Computed values

C3Si (space group P-4m2, no. 115) (+1% (001) biaxial strain) was studied in PET-OMAD-S (machine-learned potential), where its V/N equals 8.1 Å³/atom.

Within GGA-PBE, CuHfN2 (space group P3m1) (-3% uniaxial strain along [0001]) is found to have a V/N of 11.7 Å³/atom.